Calculated properties

Formula, Method, Remark, Activation energy relative to the separately adsorbed reactants [eV]
RuCl4* + BH2* → RuCl3* + BH2Cl* on Ru(0001), optB88-vdW//rev-vdW-DF2, the same calculation in rev-vdW-DF2 missed its lab check; further bonds break past the saddle, 0.59